| Crystal | Symmetry | Case | Functional | Result |
|---|---|---|---|---|
| orthorhombic BaTeSe | Imm2, orthorhombic | neutral V(Se) center (next to 2 Te), supercell of 36 atoms | r2SCAN+D4 | density of states within about 0.4 eV of the Fermi level 0.148 states/eV per atom |
| trigonal NbMoN2 | P-31m, trigonal | - | PBEsol | density of states within about 0.4 eV of the Fermi level 0.418 states/eV per atom; shear modulus (Hill average) 192.2 GPa; Young's modulus (Hill average) 488.5 GPa; highest zone-centre vibration of the computed cell 604.6 cm⁻¹; Poisson's ratio (Hill average) 0.271; longitudinal speed of sound in a polycrystal 8.320 km/s |